monoclinic CoNi11In6 [Cm, #8] | DFT-PBEsol | formation energy per atom: -0.1 eV/atom
orthorhombic CsKHfO3 [Cmcm, #63] | DFT-r2SCAN | magnetization M: 0.0 μB per atom
orthorhombic Nb2C (niobium subcarbide) [Pnma, #62] | DFT-r2SCAN | formation energy per atom: -0.6 eV/atom [lab value: Nb2C (α, orthorhombic): formation enthalpy = -186.3 kJ/mol, or -0.6436 eV/atom]
fluorite-type magnesium dihydride | DFT-HSE06 | calculated Eg: 0.0 eV
tetragonal NaInTe2 [I-42d, #122] | r2SCAN+rVV10 | magnetization M: 0.0 μB per atom
orthorhombic Li2CrCl2F2 [Fdd2, #43], transition: Néel | r2SCAN+U fit to orders | Curie–Weiss temperature ΘCW from exchange parameters fitted to magnetic orderings: -40 K | magnon band width W_mag (fit to spin configurations): 5 meV | spin-wave speed c from a spin model fitted to the energies of magnetic orderings: 2.5 km s⁻¹
tetragonal NaBePO4 (sodium beryllium phosphate) [I-4, #82] | DFT-r2SCAN | calculated Eg: 6.7 eV
orthorhombic Nb2Mn4Si5 [Ibam, #72], double counting: fixed, kelvin: 600 | PBEsol+DMFT at 600 K with a fixed double counting, paramagnetic | band gap of the paramagnetic state from DMFT: 0.0 eV | mass enhancement m*/m from DFT+DMFT: 2.3 | DMFT electronic specific heat coefficient per formula unit: 79.7 mJ/(mol K²) | largest dynamically screened local magnetic moment along a single axis in the paramagnetic phase (DMFT): 1.3 Bohr magnetons | largest instantaneous local magnetic moment along one axis from DMFT: 2.31 Bohr magnetons
rhombohedral Mn2NbMoO6 [R3, #146] | r2SCAN+U | formation energy per atom: -2.4 eV/atom
Na2Mg3Cl8 [R-3m], no spin | r2SCAN+rVV10 | ρ_calc: 2.24 g/cc | cohesive energy per atom: 3.60 eV/atom
orthorhombic La2MnAs2Se [Pmmn, #59] | DFT-r2SCAN | V/N: 27 A^3/atom
trigonal Nb(BO3)(TeO3) [P3, #143] | DFT-HSE06 | formation energy per atom: -2.1 eV/atom
delafossite silver iron oxide [R-3m, #166] | DFT-HSE06 | formation energy per atom: -1.1 eV/atom
orthorhombic Li2ThO3 [Cmmm, #65] | DFT-HSE06 | calculated Eg: 5.0 eV
tetragonal ErZnAsO [P4/nmm, #129] | G0W0@r2SCAN (remark: 4f levels left out) | min. Eg^dir (G0W0, r2SCAN start): 2.08 eV | G₀W₀/r²SCAN gap difference Eg(direct) − Eg(fundamental): 0.02 eV
hexagonal KYPt2As2 [P63/mmc, #194] | DFT-r2SCAN | V/N: 23 A^3/atom
tetragonal CoBC4N4 [P42/mmc, #131] | DFT-r2SCAN | V/N: 27 A^3/atom
cubic perovskite caesium magnesium fluoride | PBE0 | V/N: 15 A^3/atom
monoclinic H4P2O3 [C2, #5] | r2SCAN+D4 | V/N: 12 A^3/atom
Cu3S8 [R-3] | r2SCAN+rVV10 | ρ_calc: 3.96 g/cc | cohesive energy per atom: 3.46 eV/atom | density of states at the Fermi level: 0.66 per eV per atom
orthorhombic TcOCl2 [Immm, #71] | r2SCAN+rVV10 | ρ_calc: 4.15 g/cc | decomposition energy (negative if stable): 78 meV atom⁻¹ | cohesive energy per atom: 4.25 eV/atom | density of states at the Fermi level: 0.48 per eV per atom
orthorhombic Fe2BeGe2 [Pnma, #62] | DFT-r2SCAN | V/N: 12 A^3/atom
trigonal Fe2Si (diiron silicide) [P-3m1, #164] | DFT-r2SCAN | V/N: 11 A^3/atom
tetragonal BiAsO4 (bismuth(III) arsenate) [I41/amd, #141] | r2SCAN+rVV10 | ρ_calc: 6.83 g/cc | decomposition energy (negative if stable): 35 meV atom⁻¹ | cohesive energy per atom: 4.30 eV/atom [lab value: BiAsO4 (rooseveltite, monazite type, P21/c): density = 6.86 g/cm³]